{"compound": "[TaF(OH)5]⁻(aq)", "system": "geometry: octahedral, multiplicity: 1", "method": "B3LYP-D4/C-PCM with no outer waters", "interatomic distance between bonded tantalum and fluorine atoms [Å]": 1.981, "minimum Ta–OH bond distance [Å]": 1.974, "max. tantalum–hydroxide bond length r(Ta–OH) [Å]": 2.024}
{"compound": "[TaF6]⁻(aq)", "system": "geometry: octahedral, multiplicity: 1", "method": "B3LYP-D4/C-PCM with no outer waters", "interatomic distance between bonded tantalum and fluorine atoms [Å]": 1.926}